First-principles data

formula	symmetry	functional	cell parameter a [Å]	c [Å]	density ρ [g/cm^3]	average nearest-neighbor distance [Å]	minimum first-shell distance around Ga [Å]	d_max from Ga to its first coordination shell [Å]
trigonal AlGaSb2	P3m1, no. 156	PBEsol	4.329	7.131	4.881	2.655	2.654	2.656